* orthorhombic Mo2NiPt(001) surface in #51, slab: large: r2SCAN meta-GGA adsorption energy of F by r2SCAN -0.51 eV
* rhombohedral Ti5Pd2C4(0001) surface in #166, slab: large: r2SCAN meta-GGA adsorption energy of F by r2SCAN 0.12 eV
* rhombohedral Ni2IrPt2(11-20) surface in #166, slab: large: r2SCAN meta-GGA adsorption energy of F by r2SCAN -0.55 eV
* tetragonal Fe2Pt(103) surface in #139, slab: large: r2SCAN meta-GGA adsorption energy of F by r2SCAN -1.27 eV
* orthorhombic FeNiB2(111) surface in #59, slab: large: r2SCAN meta-GGA adsorption energy of F by r2SCAN -0.97 eV
* orthorhombic Fe8AuAl(001) surface in #51, slab: large: r2SCAN meta-GGA adsorption energy of F by r2SCAN 0.56 eV
* rhombohedral Ni2GeTe(0001) surface in #160, slab: large: r2SCAN meta-GGA adsorption energy of F by r2SCAN 0.71 eV
* orthorhombic ScMnFe5InSn5(001) surface in #65: r2SCAN meta-GGA adsorption energy of F by r2SCAN -0.84 eV
* LiZn5Ti12O30 in Cm, (001) surface: r2SCAN meta-GGA adsorption energy of F by r2SCAN 1.31 eV
* monoclinic FeRuIrGe(10-1) surface in #11, slab: large: r2SCAN meta-GGA adsorption energy of F by r2SCAN -0.48 eV
* rhombohedral GaAl12(13-4-2) surface in #148, slab: large: r2SCAN meta-GGA adsorption energy of F by r2SCAN -1.51 eV
* monoclinic LiCu6O8(010) surface in #7: r2SCAN meta-GGA adsorption energy of F by r2SCAN 0.81 eV